Calculated properties

Crystal & Symmetry & Method & Remark & Magnetic moment [μB/atom] \\
\hline
Pd$_3$S$_4$ & R$\bar{3}$m & r2SCAN+rVV10 & - & 0.00 \\
CoPt$_3$Si$_8$ & Pm$\bar{3}$m & DFT (LDA) & - & 0.00 \\
C49 HfSi2 & Cmcm & DFT-PBEsol & - & 0.00 \\
CaGa$_8$Ni$_4$ & I4/mmm & DFT-r2SCAN & - & 0.00 \\
GaSbSn & P$\bar{3}$m1 & r2SCAN+rVV10 & - & 0.00 \\
CaNi$_6$Zn$_6$ & Immm & DFT-r2SCAN & - & 0.00 \\
TaNb3 & Fm-3m & DFT-r2SCAN & - & 0.00 \\
alpha-P$_2$Zn & P4$_3$2$_1$2 & DFT-r2SCAN & - & 0.00 \\
MgSn(BO3)2 & R-3 & r2SCAN+U & - & 0.00 \\
ErCo2In & Pmma, #51 & DFT-r2SCAN & 4f moments left out; the magnetic order is undecided & 0.00 \\
BPd$_2$ & Pnnm & DFT-r2SCAN & - & 0.00 \\
tetragonal Ru$_2$Si$_3$ & - & r2SCAN+rVV10 & - & 0.00 \\